compound, system, functional, remark, isotropic ¹⁷O hyperfine constant A_iso [MHz], A_dip(¹⁷O) (A∥ = A_iso + 2A_dip) [MHz], oxygen-17 quadrupole coupling constant (QCC) [MHz], N↑ − N↓ in the atom's Voronoi cell [electrons]
baddeleyite-type hafnia, "Ir at an interstitial site, charge 0, spin 1/2, about C1 symmetry, nucleus: O with 1 Ir at 2.08 Å and 3 Hf at 2.14 to 2.16 Å, 2.08 Å from the atom with the most spin", DD-PBE0 on HSE06 geometries, this charge is never the stable one, -4.90, -2.41, -4.09, 0.015